Simulation summary

crystal; system; functional; remark; harmonic O-H stretching frequency [cm^-1]; d_O-H [Å]; Bader charge on H [e]
low-density amorphous InGaZnO4 (mass density 5.24 g/cm³) containing an H_i defect; in charge state -1, bonded as H–O(Zn)2 with O–Zn distances 1.96, 2.01 Å, next O 2.33 Å from H; r2SCAN; "a learned potential made the glass; this method's wavenumbers just missed their lab check"; 3738; 0.967; 0.57